{"compound": "second intermediate in the aqueous cleavage of the Nb-N bond of NbO(OH)2-NHNbO(OH)2 (a cluster model of the oxidised surface of a nitride of Nb) by H3PO4", "system": "3 further explicit waters, etchant at 1 mol/L, a path on which the metal first binds the new group; at this point: with the bond whole and a new group other than water on the metal", "method": "ωB97M-V/SMD//B3LYP-D4", "Wiberg bond index of the Nb–N bond to the leaving group": 0.53}